Computed values

Crystal  Symmetry  Case  Functional  Remark  Result
amorphous InGaZnO4 of low density (4.75 g/cm³)  -  O atom (bonded to 2 Ga and 1 Zn; 2.99 Å from the defect) at an O vacancy (charge 0; the missing O was bonded to 3 In and 1 Ga; nearest metals In at 1.6 Å, In at 2.2 Å, In at 2.5 Å, Ga at 2.6 Å and Zn at 3.4 Å)  DFT (r2SCAN)  such values missed their lab check; a learned potential made the glass; the sign means little, as η is near 1  quadrupole coupling C_Q of ¹⁷O 4.82 MHz; field-gradient asymmetry η 0.90
Rh(111) substrate with a pseudomorphic Ta coating  -  -  RPBE  the same calculation in r2SCAN+rVV10 missed its lab check on wetting  energy per atom to add monolayer 1 from the unstrained bulk metal (negative if it wets) 0.27 eV; energy per atom to add monolayer 2 from the unstrained bulk metal 0.26 eV; energy per atom to add monolayer 3 from the unstrained bulk metal 0.47 eV; change in surface energy from the first monolayer, against the bulk metal 0.66 J/m²; binding energy per atom of the first monolayer against free atoms (positive if bound) 7.21 eV; energy per atom to bury the first monolayer under the substrate's top layer -1.03 eV
amorphous oxide of Ga and Zn in the atomic ratio 1:1  -  Zn atom (neighbours O at 1.93, 1.94 and 1.97 Å; nearest metal Ga at 3.09 Å; 1.9 Å from the defect) at an O vacancy (charge +1; the missing O was bonded to 2 Ga and 1 Zn; nearest metals Ga at 1.9 Å, Zn at 1.9 Å, Ga at 2.5 Å, Zn at 3.0 Å and Ga at 3.4 Å)  HSE06 on r2SCAN geometries  a learned potential made the glass; this form is never the stable one in HSE06  net s spin on the atom (in its PAW sphere) 0.025 electrons; net p spin on the atom (in its PAW sphere) 0.035 electrons; net d spin on the atom (in its PAW sphere) 0.009 electrons
ordered Hf₀.₅Zr₀.₅O₂  Pc  missing O atom, polar orthorhombic phase, Hf and Zr in alternate (001) planes, charge -1, spin 1/2, on the O site with 2 Hf and 2 Zr at a mean 2.19 Å, about C1 symmetry, nucleus: Hf with 6 O at 2.04 to 2.23 Å, 3.39 Å from the atom with the most spin  r2SCAN on HSE06 geometries  -  net spin on the atom (in its Voronoi cell) 0.116 electrons
reaction Ru(acac)2(CO)* → Ru(acac)2* + CO* on Ru/Si-terminated CsCl-type RuSi(110)  -  acac: acetylacetonate  rev-vdW-DF2  this method missed its lab check  activation barrier from the adsorbed reactant 1.09 eV
gas-phase dissociation TaF5(OMe2)⁺ (in loosely held pieces) → TaF4(OMe2)⁺ + F  -  -  ωB97M-V//ωB97X-D3(BJ)  not checked against measurements  dissociation energy at 0 K 2.02 eV
amorphous 3:1:2 indium-gallium-zinc oxide  -  O atom (bonded to 3 In and 1 Zn; 3.46 Å from the defect) at an O vacancy holding one H (charge +1; as H on metal; the missing O was bonded to 4 In; nearest metals In at 2.0 Å, In at 2.3 Å, In at 2.4 Å, In at 2.4 Å and In at 3.4 Å)  DFT (r2SCAN)  such values missed their lab check; a learned potential made the glass; the structure isn't a minimum in HSE06; includes a lasting rearrangement of the glass  quadrupole coupling C_Q of ¹⁷O -1.26 MHz; field-gradient asymmetry η 0.79
NH₂ adsorption on chlorinated rutile-phase TiO₂(110) (2.6 Cl_t and 2.6 Cl_br per nm²)  -  non-dissociative adsorption, θ = 0.87 nm⁻²  rev-vdW-DF2//r2SCAN+rVV10  not checked against measurements; depends on the slab's thickness  adsorption energy (negative if bound) -1.47 eV
H out-diffusion at the Al/Rh-terminated RhAl(110) surface  -  1.3 H/nm², most stable site at 2.15–4.3 Å depth → most stable site at depth ≤ 2.15 Å  rev-vdW-DF2  not checked against measurements  overall barrier (without zero-point energy) 0.22 eV; zero-point correction to the barrier -0.03 eV; rate prefactor (300 °C) 8.5e+12 s⁻¹
amorphous 2:3:1 indium-gallium-zinc oxide  -  O atom (neighbours Ga at 1.87 Å (which has 4 O), Zn at 1.93 Å (4 O), Zn at 1.95 Å (4 O), In at 2.41 Å (5 O); 2.82 Å from the defect) at an O vacancy (charge +1; the missing O was bonded to 2 In, 1 Ga and 1 Zn; nearest metals In at 1.9 Å, Zn at 2.2 Å, In at 2.4 Å, Ga at 2.6 Å and Ga at 3.7 Å)  HSE06 on r2SCAN geometries  not checked against measurements; a learned potential made the glass; it may ionize in a larger cell; this form is never the stable one in HSE06  isotropic ¹⁷O hyperfine coupling -121 MHz; principal ¹⁷O hyperfine value (smallest in size) -110 MHz; principal ¹⁷O hyperfine value (middle in size) -111 MHz; principal ¹⁷O hyperfine value (largest in size) -143 MHz
Hf-N scission by HCl at an oxidized Hf nitride surface (aqueous, cluster model Hf(OH)₃-NHHf(OH)₃)  -  1 M pre-complexed etchant, +3 explicit H2O, new metal-ligand bond forms first  PBE0-D3(BJ)/SMD//B3LYP-D4  this method missed its lab check; the change with temperature is unreliable; the metal has fewer neighbors than in many solids, so may react far more easily than its film; the metal may hold too few waters; ωB97M-V's barriers on metals are below measured ones; forms with a further bridge, which can be much lower, were left out  log10 of the Eyring rate per bond in s⁻¹ (80 °C, 1 mol/L of preassociated etchant) 4.3
F + Ru system (two neutral atoms in free space)  -  lowest unrestricted SCF solution located  scalar-relativistic Hartree-Fock  unlike r2SCAN's  net number of unpaired spins (1.5 Å apart) 5; net number of unpaired spins (1.6 Å apart) 5
amorphous oxide of Ga and Zn in the atomic ratio 5:1  -  Ga atom (neighbours O at 1.81, 1.82 and 1.84 Å; H at 1.56 Å; nearest metal Ga at 2.81 Å; 1.56 Å from the defect) at an O vacancy holding two H (charge +2; as one H on metal and a hydroxyl; the missing O was bonded to 3 Ga; nearest metals Ga at 1.8 Å, Ga at 1.9 Å, Ga at 2.2 Å, Ga at 3.4 Å and Ga at 3.7 Å)  HSE06 on r2SCAN geometries  such values missed their lab check; a learned potential made the glass  quadrupole coupling C_Q of ⁷¹Ga -14.3 MHz; field-gradient asymmetry η 0.87
SiC  P6₃mc  Si recoil, single 24.8 eV recoil event, 4H structure, one of the nonequivalent lattice sites, 4-fold coordinated by C, 192-atom simulation cell, T = 0 K, initial velocity along [0 1 -1 0.21] at 68° to a nearest-neighbor direction, aimed 1.7 Å wide of the Si atom 2.6 Å ahead  HSE06 on r2SCAN geometries  not checked against measurements  energy stored in the relaxed damage 14.52 eV
F-terminated amorphous SiO₂ (4.1 F nm⁻²)  -  inhibitor layer of aniline (bound by aniline + F* → C6H6N* + HF), 1.45 nm² surface unit cell, packing density 0.7 molecules/nm²  r2SCAN+rVV10  one patch of a glass that a learned potential made; the slab has a lower form; this layer may not form  fraction of the surface covered by the molecules' van der Waals spheres 0.16; diameter of the widest opening 10.3 Å; mean height of the molecules' top atoms above the surface 3.9 Å
amorphous Ga2O3  -  Ga atom (neighbours O at 1.90, 1.90, 1.92 and 1.98 Å; H at 1.67 Å; nearest metal Ga at 2.74 Å; 1.67 Å from the defect) at an O vacancy holding two H (charge 0; as two H on metals; the missing O was bonded to 4 Ga; nearest metals Ga at 1.8 Å, Ga at 2.1 Å, Ga at 2.2 Å, Ga at 2.3 Å and Ga at 3.2 Å)  HSE06 on r2SCAN geometries  such values missed their lab check; a learned potential made the glass  quadrupole coupling C_Q of ⁷¹Ga 12.6 MHz; field-gradient asymmetry η 0.49
amorphous 2:1:2 indium-gallium-zinc oxide  -  O atom (bonded to 2 In and 1 Ga at 1.83 to 2.21 Å), quenched structure 3, no defects  HSE06 on r2SCAN geometries  such values missed their lab check; a learned potential made the glass  quadrupole coupling C_Q of ¹⁷O 4.71 MHz
V/N co-substituted tetragonal Hf₀.₅Zr₀.₅O₂ of space group P42/nmc, with V on 6.25% of cation sites and N on 3.12% of anion sites  -  zero pressure, one Hf₁₅Zr₁₅V₂O₆₂N₂ SQS  r2SCAN+rVV10  -  mean Bader charge of V 2.22 e; mean Bader charge of Hf 2.73 e; mean Bader charge of Zr 2.69 e; mean Bader charge of O -1.34 e; mean Bader charge of N -1.33 e
organosilicate glass (SiCOH) with two methyl groups to three Si (modelled as Si27C18O45H54)  -  reaction Si-CH3 + HF → Si-F + CH4 of one molecule with one Si-CH3 bond, at one 1.83 Å bond picked as typical, with the attacked Si bonded to 3 O and 1 C, and the leaving C to 3 H and 1 Si at angles of 110°, 110° and 113° to the bond  rev-vdW-DF2 on r2SCAN+rVV10 geometries  not checked against measurements; the glass is a bond-switching model  energy of the molecule beside the bond before it reacts (relative to the free gas and the empty glass) -0.45 eV
Fe + Sr system (two neutral atoms in free space)  -  head-on impact, CM-frame energies, lowest electronic state obtained  scalar-relativistic CCSD(T)  not checked against measurements  distance of closest approach (at 1 eV) 2.300 Å; distance of closest approach (at 30 eV) 1.267 Å; distance of closest approach (at 100 eV) 1.011 Å; distance of closest approach (at 300 eV) 0.801 Å; distance of closest approach (at 3000 eV) 0.4034 Å
HNMe2 adsorbed on bare bixbyite In2O3(111)  -  non-dissociative adsorption, θ = 0.56 nm⁻²  ωB97M-V//r2SCAN+rVV10  -  adsorption energy (negative if bound) -1.43 eV
bare (110) face of tungsten  -  reaction [C5H14NSi]* + Mo(MeCp)(CO)2(NO) → MeCp* + [C5H14NSi]Mo(CO)2(NO)* (Mo(MeCp)(CO)2(NO) = dicarbonyl(methylcyclopentadienyl)(nitrosyl)molybdenum) at a full inhibitor layer of (dimethylamino)trimethylsilane (bound by SiMe3(NMe2) → SiC5H14N* + ½ H2; 2.0 per nm²), cell footprint 1.48 nm²  rev-vdW-DF2//r2SCAN+rVV10  not checked against measurements; from a constrained structure, not a true saddle  transition-state energy (relative to the separated reactants) 2.95 eV; activation barrier (from the adsorbed state) 3.46 eV
the reaction Cu(Me-amd)* + O* → Cu* + CH3NC(CH3)(O)NCH3* on Cu(111)  -  Me-amd: N,N'-dimethylacetamidinate  r2SCAN+rVV10//rev-vdW-DF2  this method puts whole depositions too far uphill  reaction energy (each species adsorbed separately) 1.41 eV
pristine Si(001)(2×1)  -  band of the Si-C stretch of CH3 bonded to Si (mixed with the wag of SiH2 bonded to C and Ge; one mode per cell) at the reacting site after the step SiH3CH3(g) → SiH2CH3* + H* (at the two atoms of one dimer (bare Si and bare Ge)), cell covering 2.4 square nanometres  rev-vdW-DF2  the product may have lower forms  harmonic wavenumber 687 cm-1
EI fragmentation Rh(SiH₃)(CO)₄ + e⁻ → [CO]⁺ + Rh(SiH₃)(CO)₃ + 2e⁻ (gas phase)  -  -  B2GP-PLYP-D3(BJ)//ωB97X-D3(BJ)  not checked against measurements  thermochemical threshold energy at 0 K 15.06 eV
B3 AlAs  -  Bi-for-Al substitution  hybrid DFT (HSE06)  -  zero phonon line (hole capture at charge 0) 1.07 eV; relaxation energy (hole capture at charge 0) 0.20 eV; mean phonon energy (hole capture at charge 0) 37 meV; classical barrier to nonradiative capture (hole capture at charge 0) 0.97 eV; emission peak if radiative (hole capture at charge 0) 0.87 eV; emission width at 300 K (hole capture at charge 0) 0.26 eV
the gas-phase insertion SiBr4 + SiH2 → SiH2BrSiBr3  -  -  PBE0-D3(BJ)//ωB97X-D3(BJ)  -  reaction enthalpy at 298 K -260.2 kJ/mol
polar Pca2₁ HfO₂ containing Al on 12.5% of cation sites together with compensating O-site vacancies on 3.12% of O sites  -  film orientation (001), +2% biaxial strain, Hf₂₈Al₄O₆₂ simulation cell, one quasi-random structure  DFT (PBEsol)  not checked against measurements; a more distorted form of the stress-free polar phase is lower  theoretical band gap (counting any defect levels) 3.8 eV
dissociation of adsorbed CH₃CH into adsorbed CH₂CH and H on the Al/Ni-terminated NiAl(110) surface  -  -  harmonic transition-state theory on optB88-vdW//rev-vdW-DF2  the same calculation in rev-vdW-DF2 missed its lab check on barriers  log10 of the forward rate constant in s⁻¹ (200 °C) 6.7; log10 of the forward rate constant in s⁻¹ (300 °C) 7.7; log10 of the forward rate constant in s⁻¹ (400 °C) 8.4; log10 of the backward rate constant in s⁻¹ (300 °C, per site at unit coverages) 7.0
reaction (Cp)* → CHCHCHCHCH* on Si-terminated C49-TiSi2(021) (axes a < c < b)  -  -  RPBE//rev-vdW-DF2  not checked against measurements  reaction energy (each species adsorbed separately) 0.16 eV
gas-phase reaction HfCp2Cl2 + HOSiH2OSiH2OH → Hf(OSiH2OSiH2OH)Cp2Cl + HCl  -  path: proton relay through the neighboring OH; second reactant: a molecular model of a pair of neighbouring silanols; surface modeled: silica  r2SCAN-D4//ωB97X-D3(BJ)  not checked against measurements; the direct proton transfer may be lower  activation enthalpy at 298 K (from separated reactants, singlet path) 2.4 kJ/mol
gas-phase dissociative ionization e⁻ + GeMe2Br → GeMe2 + Br⁺ + 2 e⁻  -  -  B2GP-PLYP-D3(BJ)//ωB97X-D3(BJ)  not checked against measurements; a structure keeps a stray imaginary mode  thermochemical threshold energy at 0 K 14.27 eV